Task: estimate the DFT-r2SCAN result for Sn$_{5}$AsP$_{4}$ (Immm).
Answer: ⟨ε$_{2}$^inter⟩ (800–2500 nm) 1.7